With DFT (r2SCAN), we obtain for the (100) surface of AcVO4 in I41/amd an ionization energy of 6.97 eV. Calculations on the (0001) surface of Zr33PdAu11C30 in P-3 with PET-MAD, on structures that it relaxed and DFT didn't (remark: on the PdAu3 side of (0001), next to Au and Pd) yield an E$_{ads}$(dissociated H$_{2}$O, adjacent fragments, MLIP//MLIP) of 0.99 eV. Calculations on NiGa$_{16}$TiSn$_{6}$O$_{40}$ (02$\bar{1}$) in P1 (spin-unpolarized) with DFT (r2SCAN) (remark: may be polar) yield an E$_{surf}$ of 1.13 J/m^2. Calculations on TiMo$_{2}$B$_{4}$ (015) in Immm with DFT (r2SCAN) yield a workfunction of 4.61 eV. Calculations on NbNi$_{6}$Be (111) in Pm$\bar{3}$m with DFT (r2SCAN) yield an E$_{surf}$ of 2.37 J/m^2. Calculations on Mg$_{3}$W$_{4}$(OH)S$_{8}$Cl$_{5}$ in P3 with DFT (r2SCAN) yield a theoretical density of 4.69 g/cm3 and a cohesive energy E$_{c}$ of 4.73 eV per atom. With DFT (r2SCAN), we obtain for the neutral Fe vacancy (VFe) in Fe$_{2}$GeSi in P4/mmm (Fe-rich chemical potentials) a formation energy E$_{f}$ of 0.30 eV. With r2SCAN+rVV10, we obtain for NaNbS6 in Cc a theoretical density of 3.07 g/cm3, an E$_{hull}$ (compound itself excluded from the hull) of -23 meV per atom and a cohesive energy E$_{c}$ of 4.08 eV per atom.